Simulation summary

Compound & Symmetry & System & Functional & Remark & Log10 of the vacancies per host atom needed to trap half of the S (100 °C) & Log10 of the vacancies per host atom needed to trap half of the S (400 °C) & Log10 of the vacancies per host atom needed to trap half of the S (800 °C) \\
\hline
AlTi & P4/mmm, #123 & S bound to the Ti vacancy & PBEsol on rescaled r2SCAN geometries & not checked against measurements; run without spin, though r2SCAN would give the crystal moments & -31.6 & -18.1 & -11.8 \\